{"compound": "Mo2Ge3", "space_group": "No. 12", "system": "(100) slab, 11.1 Å thick", "method": "BEEF-vdW", "density of states within about 0.2 eV of the Fermi level [states/eV per atom]": 0.567}
{"compound": "FePt2Ni", "space_group": "No. 119", "system": "(100) slab, 5.6 Å thick", "method": "DFT-HSE06", "density of states within about 0.2 eV of the Fermi level [states/eV per atom]": 0.335, "largest spin moment on one atom [μB]": 3.649}
{"compound": "La2H5", "space_group": "No. 141", "system": "(110) slab, 3.9 Å thick", "method": "DFT (LDA)", "density of states within about 0.2 eV of the Fermi level [states/eV per atom]": 0.205}
{"compound": "TaWMo4", "space_group": "No. 65", "system": "(100) slab, 8.9 Å thick", "method": "DFT-PBEsol", "density of states within about 0.2 eV of the Fermi level [states/eV per atom]": 0.766}